First-principles data

HfZnP2 (space group #156) by DFT-HSE06 → magnetic moment 0.00 Bohr magnetons per atom
ScHf2IrGeAs (space group #59) by DFT-r2SCAN → volume 19.2 Å³/atom
B7AsO12 (space group P31) by DFT-r2SCAN → calculated band gap E_g 5.41 eV
MgGaAlON2 (space group Cmc21) by DFT-r2SCAN → compression modulus 162 GPa
K33OF31 (space group #160) by r2SCAN+rVV10 → magnetic moment 0.00 Bohr magnetons per atom
NbCu4Si2 (space group #136) by DFT-r2SCAN → volume 12.8 Å³/atom
SrB2O4 (space group #14) by DFT-HSE06 → enthalpy of formation -2.82 eV per atom
La3NTe (space group P63/mmc) by r2SCAN+rVV10 → enthalpy of formation -1.31 eV per atom
Tb2Ni2Zn (space group Immm), (112) surface, no spin by DFT-r2SCAN → surface energy σ 1.28 J/m2
YAg4SnSb2Te8 (space group #12) by DFT-r2SCAN → enthalpy of formation -0.35 eV per atom
Fe5Co6Si (space group #71), dilute Cu impurity by DFT-r2SCAN → solution energy of Cu 0.19 eV, enthalpy of solution of Cu at saturation 0.19 eV, ΔV per Cu atom -0.2 Å3, ΔH_sol(saturation) − ΔH_sol(elemental reference) 0.00 eV
SrZn2As2 (space group #164) by G0W0 from r2SCAN (with r2SCAN's spin-orbit coupling added) → calculated E_g^dir (G0W0+SOC) 1.15 eV, calculated energy of the minimum direct gap above E_g in G₀W₀ with SO coupling 0.00 eV
ZnV2O6 (space group #12) by DFT-r2SCAN → enthalpy of formation -2.32 eV per atom
Ni2Cu2Zn3Ge (space group Pmmn) by r2SCAN+rVV10 → density ρ 8.85 g/cc, energy relative to competing phases 24 meV atom⁻¹, cohesive energy of the solid 3.57 eV per atom, DOS at E_F 0.28 per eV per atom
Ti2Si (space group #194) by DFT-r2SCAN → enthalpy of formation -0.66 eV per atom
Sr2PdO3 (space group #71) by r2SCAN+rVV10 → enthalpy of formation -2.34 eV per atom
LiGdMgSiO4F2 (space group #142) by DFT-HSE06 → enthalpy of formation -3.26 eV per atom
Mn2Co3Ga (space group #65) by DFT-r2SCAN → calculated band gap E_g 0.00 eV
LaO(0001) (space group #164) by r2SCAN+rVV10 → work function 3.53 eV
Th2ZrO6 (space group #15) by DFT-r2SCAN → calculated band gap E_g 4.69 eV
Zn3Sn5Ge2P6 (space group I-43m) by DFT-HSE06 → calculated band gap E_g 0.99 eV
Al (space group #71) by DFT-r2SCAN → rigidity modulus 38 GPa, Young's modulus E 98 GPa [experimental value: Al (Fm-3m): shear modulus = 26 GPa (bulk); Al (fcc, Fm-3m): Young's modulus = 72 GPa (293 K)]
Zr9Ta3Pd32Al14 (space group #99) by DFT-r2SCAN → density ρ 9.27 g/cc, energy relative to competing phases 42 meV atom⁻¹, cohesive energy of the solid 5.22 eV per atom, DOS at E_F 0.40 per eV per atom
PbCu6MnW8O32 (space group #1) by r2SCAN+U → enthalpy of formation -1.81 eV per atom